DFT results

Compound	Case	Method	Remark	Result
bare Si0.5Ge0.5(100), with buckled dimers (p(2×2))	one impact of a neutral 50 eV Ar atom, incident at 55° from the normal, on a line that passes 0.66 Å from Si 3.0 Å below the top and 1.91 Å from Si 1.8 Å below the top, slab at 0 K	r²SCAN molecular dynamics	one trajectory, not a mean	maximum depth d_max of Ar below the topmost host atom (negative above it) 1.84 Å; distance of closest approach between the projectile and any Ge atom 1.68 Å; distance of closest approach between the projectile and any Si atom 1.55 Å; maximum E_recoil over all Si atoms of the slab 10.65 eV; maximum E_recoil over all Ge atoms of the slab 7.60 eV
reconstructed amorphous SiO2 with OH	one impact of a neutral 25 eV Ar atom, at normal incidence, lateral offsets 1.06 Å from O (2.2 Å down from the top) and 1.50 Å from Si (2.4 Å down from the top), surface at 0 K	r²SCAN molecular dynamics	one trajectory, not a mean; a learned potential made the glass	maximum depth d_max of Ar below the topmost host atom (negative above it) 3.45 Å; distance of closest approach between the projectile and any H atom 2.22 Å; distance of closest approach between the projectile and any O atom 1.80 Å; distance of closest approach between the projectile and any Si atom 1.91 Å
F- and NH-containing amorphous Si3N4 after atomic rearrangement	one impact of a neutral 50 eV Ar atom, tilted 30° from normal incidence, impact parameter 1.59 Å relative to H 1.0 Å under the top and 1.66 Å relative to N 1.8 Å under the top, 0 K	r²SCAN molecular dynamics	the slab is thin for this impact; one trajectory, not a mean; a learned potential made the glass	maximum depth d_max of Ar below the topmost host atom (negative above it) 2.26 Å
CH3/Si(111) at full coverage, one CH3 per surface Si atom	one impact of a neutral 50 eV Ar atom, at normal incidence onto a 0 K slab, aimed 0.1 Å from the highest Si, flight line 0.96 Å from H (height 2.3 Å above the top) and 0.99 Å from H (height 2.3 Å above the top)	r²SCAN molecular dynamics	one trajectory, not a mean	maximum depth d_max of Ar below the topmost host atom (negative above it) 0.71 Å; distance of closest approach between the projectile and any C atom 1.33 Å; distance of closest approach between the projectile and any H atom 1.72 Å; distance of closest approach between the projectile and any Si atom 2.31 Å; maximum E_recoil over all Si atoms of the slab 15.07 eV; maximum E_recoil over all C atoms of the slab 13.58 eV
bare (100) face of Al	one impact of a neutral 50 eV Ar atom, normal incidence, aimed 0.1 Å from the topmost Al atom, impact parameters 0.10 Å to top-layer Al and 1.90 Å to Al lying 2.1 Å below the top, slab temperature 0 K	r²SCAN molecular dynamics	the slab is thin for this impact; one trajectory, not a mean	maximum depth d_max of Ar below the topmost host atom (negative above it) 0.27 Å